DFT results

Q: What does DFT-r2SCAN give for ordered ScTa₀.₅Nb₀.₅O₄ (#30) (under 4 GPa pressure)?
A: The longest O–neighbour distance in the first coordination sphere is 2.148 angstrom and the relative volume variation is -1.798 %.

Task: estimate the LC-ωPBE result for Cd6TiO8 (Fm-3m).
Answer: calculated direct band gap 6.870 eV

Task: estimate the DFT (LDA) result for Pb3ZnS4 (R-3m) (remark: doubtful: the gap is so narrow that the bands may be crossed or inverted).
Answer: calculated energy gap 0.07 eV

Task: estimate the r²SCAN+rVV10 result for Bi1 Se2 (#72).
Answer: calculated energy gap 0.00 eV

Q: What does DFT-HSE06 give for Hf2 N4 V1 Zr1 (#47) (under 9 GPa pressure)?
A: The calculated energy gap is 0.00 eV.

Q: What does DFT-HSE06 give for ilmenite-type ZnTiO₃ (#148) (+0.5% uniaxial deformation along [0001])?
A: The volume is 10.4 Å³ per atom.

Q: What does DFT-r2SCAN give for Ag1 Ge1 Pd2 Si2 Y3 (#38) (+3% uniaxial deformation along [100])?
A: The longest Ag–neighbour distance in the first coordination sphere is 3.291 angstrom and the avg. transverse strain εT is -1.197 %.

Task: estimate the DFT-PBEsol result for As2 Bi1 Li12 P1 (#44) (-3.6% uniaxial deformation along [010]) (remark: doubtful).
Answer: direction-averaged hole mass mh (harmonic mean) 0.418 mₑ

Task: estimate the DFT-r2SCAN result for BaAgCl6 (R-3m).
Answer: unit-cell edge length a 9.567 angstrom, lattice constant c 7.895 angstrom, density 3.645 g/cc and avg. NN distance rNN 2.543 angstrom

Task: estimate the DFT-PBEsol result for ordered In₀.₇₅Al₀.₂₅P₀.₇₅As₀.₂₅ (#156) (-0.75% isotropic strain within the (0001) plane).
Answer: volume 24.5 Å³ per atom

Task: estimate the DFT-PBEsol result for YCo (P63/mmc).
Answer: E_f -0.14 eV atom⁻¹

Q: What does evGW@r²SCAN give for Ca2SiSe4 (Cmmm)?
A: The calculated direct band gap is 1.526 eV and the median optical transition energy is 6.935 eV.